Simulation summary

p(2×2) buckled-dimer reconstruction of clean Si(100), band of the Mo-O stretch of O bonded to Mo and Si (mixed with the skeletal bend at Si bonded to O and three Si; one mode per cell) at the reacting site after the step MoO2Cl2 → MoO2Cl* + Cl*, cell area 1.2 nm² by rev-vdW-DF2 (remark: not checked against measurements; the product may have lower forms) → IR band intensity per simulation cell (electric field along the surface normal) 0.5 km/mol
α-cristobalite SiO2(101) slab bearing 4.9 single silanols (≡Si-OH) per square nanometer of surface, band of the antisymmetric C-H stretch of CH2 bonded to C and Si (mixed with the antisymmetric C-H stretch of CH2 bonded to two C; one mode per cell) at the reacting site after the step O-H* + Si(nPr)(OMe)3 → O-Si(nPr)(OMe)2* + MeOH, cell area 1.6 nm² by PBEsol (remark: not checked against measurements; the product may have lower forms) → IR band intensity per simulation cell (electric field along the surface normal) 0.0 km/mol
AlN(10-10), with one NH2 on each top Al and one H on each top N, band of the free N-H stretch of hydrogen-bonded NH2 bonded to Al (one mode per cell) at the reacting site after the step N-H* + HfCl4 → N-HfCl3* + HCl, 0.9 nm² cell by HSE06-D3(BJ) (remark: not checked against measurements; the product may have lower forms) → IR band intensity per simulation cell (electric field along the surface normal) 0.4 km/mol
β-Si3N4(0001) with 6.0 Si-H and 6.0 NH per nm², band of the bend of NH bonded to two Si (mixed with the antisymmetric Si-N stretch of NH bonded to two Si; 9 modes per cell), cell area 1.5 nm² by PBEsol (remark: not checked against measurements) → IR band intensity per simulation cell (electric field along the surface normal) 150 km/mol
HfO2(001) (monoclinic, hydroxylated, 7.6 bridging OH/nm²), band of the O-H stretch of OH bonded to two Hf (one mode per cell) at the reacting site after the step O-H* + HfCl4 → O-HfCl3* + HCl, cell area 1.1 nm² by r2SCAN+rVV10 (remark: not checked against measurements; the product may have lower forms) → IR band intensity per simulation cell (electric field along the surface normal) 29 km/mol
hydroxylated α-Al2O3(0001), with 15.3 bridging OH per nm², band of the antisymmetric N-C stretch of CH3 bonded to N (mixed with the bend of OH bonded to two Al; rock of CH3 bonded to N; one mode per cell) at the reacting site after the step O-H* + SiMe2(NMe2)2 → O-SiMe2(NMe2)* + HNMe2, 1.4 nm² cell by PBEsol (remark: not checked against measurements; the product may have lower forms; rough, from few k-points) → in-plane IR intensity per cell (x + y) 190 km/mol